Simulation summary

hybrid DFT (HSE06) predicts that Pd substituting for Au (next to 6 Al) in Sr2Au5Al5 (Pmmm) (1 in 10) has a mean density of states in a window of roughly ±0.4 eV centred on EF of 0.333 states/eV per atom.